DFT results

r2SCAN gives zinc-site vanadium in ordered Hg0.6Zn0.4Te (Cm, #8) (1-in-6 replacement) a substitution energy of 0.63 eV.

PBEsol predicts that tin-site gallium (site 2 of 2) in Pd12 Sn3 Ta1 (P4/mmm, #123) (1-in-6 replacement) has a substitution energy of -0.07 eV.

HSE06 predicts that gold-site zinc (site 1 of 3) in Au3 O6 Sc1 (P-1, #2) (1-in-9 replacement) (remark: doubtful: it includes the strain energy of another functional's geometry) has a substitution energy of -1.00 eV.

vdW-DF-C09 predicts that iridium-site platinum in Au1 Ir1 Ti4 (P4/mmm, #123) (1-in-4 replacement) (remark: doubtful: it includes the strain energy of another functional's geometry) has a substitution energy of 0.14 eV.

r2SCAN predicts that gallium-site tin in Ga1 O1 Sc3 (P63/mmc, #194) (1-in-6 replacement) has a substitution energy of -0.29 eV.

HSE06 gives sulfur-site arsenic (site 2 of 2) in Ag1 S2 Y1 (P212121, #19) (1-in-16 replacement) (remark: doubtful: it includes the strain energy of another functional's geometry) a substitution energy of 2.71 eV.

SevenNet-l3i5 (machine-learned potential) gives aluminum-site tin in Al1 B1 Cu2 S4 (I-4, #82) (1-in-4 replacement) a substitution energy of 2.10 eV.

PET-OMAD-S+D3(BJ) (machine-learned potential) predicts that arsenic-site sulfur (site 1 of 2) in As3 Bi1 Ga4 (C2, #5) (1-in-18 replacement) has a substitution energy of -0.35 eV.

PBEsol predicts that gallium-site germanium (next to 2 N) in As2 Ga3 N1 (C2221, #20) (1-in-12 replacement) (remark: doubtful: it relaxed to a cell whose proportions differ from the given one's by over 8%) has a substitution energy of 1.32 eV.

r2SCAN gives magnesium-site sodium in rocksaline MgMoN2 (1-in-8 replacement) a substitution energy of 2.05 eV.

r2SCAN+rVV10 gives copper-site germanium in L12 PdCu3 (1-in-24 replacement) (remark: doubtful: it includes the strain energy of another functional's geometry) a substitution energy of -0.79 eV.

SCAN gives tin-site antimony in Ge5 Si5 Sn2 (P-4m2, #115) (1-in-4 replacement) (remark: doubtful: it includes the strain energy of another functional's geometry) a substitution energy of 0.76 eV.

PBEsol predicts that tellurium-site selenium (5-fold site) in Ge2 Sb1 Te4 (P-1, #2) (1-in-20 replacement) has a substitution energy of -0.17 eV.

PBEsol predicts that niobium-site hafnium (3-fold site) in C2 Ga1 Nb3 (P63/mmc, #194) (1-in-24 replacement) has a substitution energy of -0.41 eV.

HSE06 gives aluminum-site silicon in Al2 Ga1 In3 Sb6 (P2, #3) (1-in-4 replacement) (remark: doubtful) a substitution energy of 1.81 eV.

r2SCAN+D3(BJ) gives selenium-site tellurium (next to 2 Ir and 1 Ni) in Ir1 Ni1 Se4 (C2/m, #12) (1-in-24 replacement) a substitution energy of 0.25 eV.

BLYP predicts that sulfur-site bismuth (site 2 of 6) in Cd4 Mg3 S6 Se1 (Cm, #8) (1-in-12 replacement) (remark: doubtful: it includes the strain energy of another functional's geometry) has a substitution energy of 3.82 eV.

PET-OMat-S (machine-learned potential) predicts that germanium-site arsenic in Ge1 Si5 (Pm, #6) (1-in-8 replacement) has a substitution energy of 0.19 eV.

AM05 predicts that cobalt-site arsenic in Heusler TaCo2Al (1-in-16 replacement) (remark: doubtful: it includes the strain energy of another functional's geometry) has a substitution energy of 2.01 eV.

r2SCAN+rVV10 gives gallium-site lead (next to 4 As) in ordered GaAs0.8Sb0.2 (I-4, #82) (1-in-20 replacement) (remark: doubtful: it includes the strain energy of another functional's geometry) a substitution energy of 1.72 eV.

r2SCAN gives Ag substituting for Hg in BeHgS2 (P-4m2) (1 in 8) a substitution energy of 0.62 eV.

r2SCAN+D4 predicts that P substituting for Te (site 1 of 6) in MgCd4HgTe6 (Cm) (1 in 18) has a substitution energy of 1.61 eV.

PET-OMat-S (machine-learned potential) predicts that P substituting for S (site 1 of 2) in Cu2CdGeS3Te (Cm) (1 in 12) has a substitution energy of 0.87 eV.

HSE06 predicts that Cu substituting for Zn in ZnGeO3 (Pnma) (1 in 8) (remark: doubtful: it includes the strain energy of another functional's geometry) has a substitution energy of 2.01 eV.

PBEsol gives P substituting for C (site 2 of 4) in Zr6NbMoC8 (C2/m) (1 in 24) (remark: doubtful: the cells may differ in a second way, such as a distortion that only some of them made, so their differences needn't come from the stated change) a substitution energy of 0.17 eV.

PBEsol gives W substituting for Ta in TaCo3 (I4/mmm) (1 in 8) a substitution energy of 0.44 eV.

vdW-DF2 gives oxygen-site chlorine (5-fold site) in perovskite YTiO3 (Pnma, #62) (1-in-24 replacement) (remark: doubtful: it includes the strain energy of another functional's geometry) a substitution energy of 4.99 eV.

r2SCAN predicts that silicon-site germanium in Pd5 Si1 Sn1 (P4/mmm, #123) (1-in-4 replacement) has a substitution energy of 0.65 eV.

r2SCAN+D3(BJ) gives Fe substituting for Si in CdI2-type SiS2 (P-3m1) (1 in 9) a substitution energy of 0.92 eV.

HSE06 predicts that chromium-site iron in C3 Cr2 La2 (C2/m, #12) (1-in-8 replacement) (remark: doubtful: it includes the strain energy of another functional's geometry) has a substitution energy of 0.69 eV.

MACE-MPA-0 (machine-learned potential) predicts that zinc-site indium (site 1 of 2) in willemite-type Zn2GeO4 (1-in-12 replacement) has a substitution energy of 0.47 eV.

HSE06+D3(BJ) gives tellurium-site bromine in Hf3 S3 Se2 Te1 (P3m1, #156) (1-in-4 replacement) a substitution energy of -0.78 eV.